DFT results

Cleavage along a (111) plane doped with Zn at Al sites in Al (aluminum) (Fm-3m) (Zn coverage 3.63 atoms nm⁻² or 1 per 4 primitive 1×1 cells, no net cell charge, cleavage through a 2.30 Å interlayer gap) was studied in r2SCAN+rVV10 on r2SCAN geometries (remark: the same calculation in r2SCAN missed its lab check), where its change in the relaxed work of separation per Zn atom (its segregation energy from the crystal to the new surface, negative if it embrittles) equals -0.07 eV and its relative change in the relaxed work of separation (from the pure crystal's) equals -1.8 %.